{"compound": "NbAu2", "space_group": "P6/mmm", "method": "r²SCAN", "formation energy [eV/atom]": -0.17}